DFT results

[LAK on r2SCAN geometries] non-crystalline InGaZnO4, In atom (bonded to 5 O; to 6 O without the defect; 3.76 Å from the defect) at an O vacancy holding one H (charge -1; as H on metal; the missing O was bonded to 3 In and 1 Ga; nearest metals In at 2.1 Å, In at 2.3 Å, Ga at 2.4 Å, In at 2.6 Å and Ga at 3.7 Å) (remark: such values missed their lab check, which had only other elements; a learned potential made the glass; metals trap two of the electrons, and in HSE06 such forms are almost never as stable as charge +1): ¹¹⁵In nuclear quadrupole coupling constant (C_Q) = 135 MHz